Computed values

DFT-r2SCAN predicts that PbHg2S2Se (Cmc21) has a hole effective mass (harmonic mean over directions) of 1.359 m_0.
DFT-PBEsol predicts that PdSn3 (Cmce) (+3% biaxial strain in the (100) plane) has a DOS within ~0.4 eV of EF of 0.384 states/eV per atom and an average in-plane stress (tensile positive) of 4.253 GPa.
HSE06+D3 predicts that C18H14O2S2 (P-1) has a computed minimum vertical band gap of 1.800 eV and a hole effective mass (harmonic mean over directions) of 1.745 m_0.
DFT-r2SCAN gives NbTa (Cmmm) a computed VBM–CBM gap of 0.00 eV.
DFT (LDA) predicts that CoPd2IrGe8 (C2) (at 9 GPa) has a computed VBM–CBM gap of 0.00 eV.
PET-MAD-S 1.6+D3(BJ) (machine-learned potential) gives Zr2TiSn2Se10 (P3m1) a compression modulus of 36 GPa.
DFT-r2SCAN predicts that Cs2LiAlH6 (Fm-3m) has an enthalpy of formation of -0.30 eV atom⁻¹.
r2SCAN50+SOC gives C9H8INO2S (P-1) (at 6 GPa) a computed VBM–CBM gap of 5.48 eV.